With DFT (LDA), we obtain for cubic Y3LaAs4 (Pm-3m) an energy of mixing from YAs and LaAs in the Fm-3m structure of 42.84 meV/atom.